## BaSrSi in Pnma
SG4 results
remark: doubtful: it includes the strain energy of another functional's geometry
E_form: -0.37 eV atom⁻¹

## Ti2TaMo6 in C2/m
HSE06 results
remark: doubtful: it includes the strain energy of another functional's geometry
E_form: -0.05 eV atom⁻¹

## Ca1 Cl4 Mn1 in P2/m, No. 10
r2SCAN results
remark: doubtful: it includes the strain energy of another functional's geometry
E_form: -2.16 eV atom⁻¹

## Pd1 Pt5 in P4/mmm, No. 123
GAM results
remark: doubtful: it includes the strain energy of another functional's geometry
E_form: 0.02 eV atom⁻¹

## RuNiCuAl2 in I4mm
PBEsol results
E_form: -0.48 eV atom⁻¹

## Cd3 Mg1 Se6 Zn2 in Cm, No. 8
PBEsol results
E_form: -0.68 eV atom⁻¹

## B1 Rh6 Ti2 in Fm-3m, No. 225
r2SCAN results
E_form: -0.73 eV atom⁻¹

## Zr4BTe4 in C2/m
N12 results
remark: doubtful: it includes the strain energy of another functional's geometry
E_form: -0.95 eV atom⁻¹

## In3AlSb3As in Pm
PET-OMAD-S (machine-learned potential) results
E_form: -0.10 eV atom⁻¹

## Hf2 Se8 Ta1 Zr1 in Pm, No. 6
HSE06+D3(BJ) results
remark: doubtful: it includes the strain energy of another functional's geometry
E_form: -1.35 eV atom⁻¹

## N1 Rh1 Ti2 in R-3m, No. 166
r2SCAN results
E_form: -1.30 eV atom⁻¹

## Br6 K1 Rb5 in Cm, No. 8
r2SCAN+D4 results
E_form: -2.09 eV atom⁻¹